With SevenNet-0 (machine-learned potential), we obtain for a neutral S vacancy (next to 2 Sn and 1 Ti) in TiSn2PtS8 (space group P2/m) (24-atom cell, from the pure elements) (remark: doubtful: it includes the strain energy of another functional's geometry) a ΔE$_{f}$ of 1.1 eV. Calculations on a $\mathrm{Ni_{i}}$ (q = 0) center in Ba$_{4}$NiO$_{6}$ (space group R-3c, no. 167) (44-site supercell, all Δμ = 0 relative to the elemental phases) with HSE yield a ΔE$_{f}$ of -0.5 eV. Calculations on a $\mathrm{Cu_{P}}$ (q = 0) center in Cu$_{7}$P (space group Fm-3m, no. 225) (supercell of 32 atoms, under phosphorus-rich conditions) with GGA-PBEsol yield a ΔE$_{f}$ of -0.2 eV. Calculations on a neutral Pd-on-Pt antisite in Pt2Pd7 (space group P-62m) (27-atom cell, Pd-rich) with PET-MAD-S 1.6 (machine-learned potential) yield a ΔE$_{f}$ of 0.2 eV. Calculations on a $\mathrm{Ca_{i}}$ (q = 0) center in Ca$_{9}$In$_{4}$N (space group P-1, no. 2) (28-site supercell, all Δμ = 0 relative to the elemental phases) with r²SCAN yield a ΔE$_{f}$ of 1.0 eV. Calculations on a neutral Ge vacancy in Ti3Ta2Ge3 (space group P63/mcm) (32-atom cell, from the pure elements) with mBEEF (remark: doubtful: it includes the strain energy of another functional's geometry) yield a ΔE$_{f}$ of 3.8 eV. Calculations on a neutral Ti vacancy (site 2 of 2) in Hf3Ti2VN6 (space group P3m1) (48-atom cell, from the pure elements) with HSE (remark: doubtful: it includes the strain energy of another functional's geometry) yield a ΔE$_{f}$ of 2.8 eV. With r²SCAN, we obtain for a $\mathrm{Va_{Cu}}$ (q = 0) center in Ac$_{2}$CoCuO$_{6}$ (space group C2/m, no. 12) (40-site supercell, all Δμ = 0 relative to the elemental phases) (remark: doubtful: the cell isn't fully relaxed) a ΔE$_{f}$ of 1.9 eV.